A nanosheet of SnSb2Se2Te2 in R3m, No. 160 (1 layer thick) was studied in r2SCAN+rVV10 (remark: doubtful), where its electron affinity equals 4.4 eV.